{"formula": "MgPd4Ga2Al", "sg": "R-3m", "xc": "r²SCAN", "remark": "metallic, and in good metals electrons carry most of the heat", "B/G ratio": 3.16, "speed of longitudinal sound waves [km/s]": 4.82, "transverse speed of sound [km/s]": 2.27, "mean sound velocity vm [km/s]": 2.56, "θD [K]": 311, "κL,min [W/m-K]": 0.87}